Simulation summary

Crystal & Symmetry & Functional & Lowest Γ-point phonon frequency excluding acoustic modes (imaginary reported as negative) [cm-1] & Average high-frequency dielectric constant & Long-wavelength refractive index n$_{∞}$ averaged over polarisation directions & Optical birefringence (extraordinary minus ordinary) \\
\hline
CsLiSeO4 & F-43m & DFT-PBEsol & -76.17 & 2.447 & 1.564 & 0.000 \\